Calculated properties

[GFN1-xTB (tight binding)] B6P5N (space group P-62m) (remark: doubtful: the cell and its end members may not have kept one structure): mixing enthalpy with respect to P63/mmc BN and P63/mmc BP = 138.6 meV atom⁻¹
[r²SCANh] B3PN2 (space group Cmcm) (remark: doubtful: it includes the strain energy of another functional's geometry): mixing enthalpy with respect to P63/mmc BN and P63/mmc BP = 289.1 meV atom⁻¹